DFT results

crystal	case	method	remark	result
Si(100)-2×1:H, with a single H on every dimer atom	H2O adsorbed on a full inhibitor layer of butylphosphonic acid (bound by BuPO3H2 + H* → PC4H10O3* + H2; 5.1 per nm²), 1.18 nm² cell	transition-state theory on r2SCAN+rVV10	this method missed its lab check on layers' densities and losses	molecular desorption activation energy from the local Arrhenius slope at 250 °C 0.35 eV; log10(A_des / s⁻¹) for molecular desorption at 250 °C 16.2; log10(k_des/s⁻¹) for molecular desorption at 150 °C 12.0; log10(k_des/s⁻¹) for molecular desorption at 250 °C 12.9
amorphous SiO2 with 4.1 OH per nm²	bis(cyclopentadienyl)nickel adsorbed, 1.45 nm² cell	r2SCAN+rVV10	one patch of a glass that a learned potential made; the slab has a lower form	supercell dipole moment change due to adsorption, positive when the positive end points to the vacuum 0.06 e Å; zero-point energy correction to the adsorption energy 0.03 eV; ΔS_ads (harmonic, 250 °C, 1 bar) -159 J/(mol K)
bare Cu(100)	reaction HfCl4 → HfCl3* + Cl* at a full inhibitor layer of butanethiol (bound by BuSH → C4H9S* + ½ H2; 5.9 per nm²), 1.01 nm² cell, gas at 10 Pa	transition-state theory on optB88-vdW//r2SCAN+rVV10	not checked against measurements; an inhibitor lifts off the surface, over an unknown barrier; includes a rearrangement of the surface; the inhibitors move aside, over an unknown barrier; with estimated vibrations	log10 of the rate constant from the adsorbed state in s⁻¹ at 250 °C -4.1
bare TiN(100)	reaction [C6H6N]* + SiH3(NSi2H6) → NSi2H6* + [C6H6N]SiH3* at a full inhibitor layer of aniline (bound by aniline → C6H6N* + ½ H2; 4.5 per nm²), less one molecule per cell,, 1.78 nm² cell	r2SCAN+rVV10	not checked against measurements	ΔE_r for forming the adsorbed products from the non-interacting reactants -0.18 eV
bare W(110)	reaction [C4H7O]* + MoF6 → F* + [C4H7O]MoF5* at a full inhibitor layer of butanal (bound by butanal → C4H7O* + ½ H2; 4.0 per nm²), 1.48 nm² cell	r2SCAN+rVV10	not checked against measurements; the top may be a constrained point on the way into the layer	transition-state energy relative to the separated reactants -0.82 eV
clean ruthenium (0001) surface	reaction Ru(EtCp)2 → C14H17Ru* + H* (by C-H scission; Ru(EtCp)2 = bis(ethylcyclopentadienyl)ruthenium) at a full inhibitor layer of pinacolborane (bound by HBpin → BC6H12O2* + ½ H2; 2.5 per nm²), 1.57 nm² cell, gas at 10 Pa	transition-state theory on r2SCAN+rVV10	not checked against measurements; with estimated vibrations	Arrhenius activation energy E_a with the adsorbed state as initial state, T = 250 °C 1.46 eV; log10 of the frequency factor for reaction of the adsorbed molecule in s⁻¹ at 250 °C 12.8; log10 of the rate constant from the adsorbed state in s⁻¹ at 250 °C -1.2; lg(k_rev/s⁻¹), T = 250 °C 6.5; log10 of the probability of reaction per gas-surface collision at 250 °C -14.3
amorphous HfO2 with 6.7 OH per nm²	reaction O-H* + HfCl4 → O-HfCl3* + HCl at a full inhibitor layer of 1,2,4-triazole (bound by triazole + OH* → C2H2N3* + H2O; 4.2 per nm²), 1.19 nm² cell	HSE06-D3(BJ)//r2SCAN+rVV10	not checked against measurements; from a constrained structure, not a true saddle; one patch of a glass that a learned potential made	transition-state energy relative to the separated reactants 1.29 eV; transition-state energy relative to the adsorbed state 2.81 eV; TS energy on the inhibited surface relative to that on the uninhibited surface, each at its best site 3.06 eV
a-MoO3 with 4.1 OH/nm² (Mo native oxide model)	reaction O-H* + Ru(EtCp)2 → O-Ru(EtCp)* + EtCpH (Ru(EtCp)2 = bis(ethylcyclopentadienyl)ruthenium) at a full inhibitor layer of 3-hexyne (bound by hexyne + H* → C6H11*; 2.7 per nm²), 1.46 nm² cell, gas at 10 Pa	transition-state theory on HSE06-D3(BJ)//r2SCAN+rVV10	not checked against measurements; a higher saddle may lie on the way; a lower path may exist; from a constrained structure, not a true saddle; one patch of a glass that a learned potential made; with estimated vibrations	base-10 logarithm of the per-site net rate in s⁻¹ at 150 °C, assuming no competing reactions -29.4; base-10 logarithm of the per-site net rate in s⁻¹ at 250 °C, assuming no competing reactions -24.0; base-10 logarithm of the per-site net rate in s⁻¹ at 350 °C, assuming no competing reactions -20.3
wurtzite CoO(0001) with 5.7 bridging OH per nm² (a model of native cobalt oxide)	reaction [C6H6N]* + MoO2Cl2 → Cl* + [C6H6N]MoO2Cl at a full inhibitor layer of aniline (bound by aniline + OH* → C6H6N* + H2O; 3.6 per nm²), less one molecule per cell,, 1.40 nm² cell	HSE06-D3(BJ)//r2SCAN+rVV10	not checked against measurements	ΔE_r for forming the adsorbed products from the non-interacting reactants -1.91 eV
bare Mo(110)	reaction MoF6 → MoF5* + F* at a full inhibitor layer of butanal (bound by butanal → C4H7O* + ½ H2; 5.9 per nm²), less one molecule per cell,, 1.54 nm² cell	rev-vdW-DF2//r2SCAN+rVV10	not checked against measurements; other bonds change too; the inhibitors move aside, over an unknown barrier; the top may be a constrained point on the way into the layer	transition-state energy relative to the separated reactants -0.78 eV; TS energy on the inhibited surface relative to that on the uninhibited surface, each at its best site 1.76 eV
amorphous Si3N4 with 4.3 F and 4.3 NH per nm²	reaction N-H* + Ru(PhEt)(Et-chd) → N-Ru(Et-chd)(PhEt·H)* (Ru(PhEt)(Et-chd) = (1-ethyl-1,4-cyclohexadiene)(ethylbenzene)ruthenium), 1.16 nm² cell	r2SCAN+rVV10	not checked against measurements; its edge-sharing tetrahedra may be unusually reactive; one patch of a glass that a learned potential made; the slab has a lower form	reaction energy to the adsorbed products relative to the separated reactants (annealed surface) -0.09 eV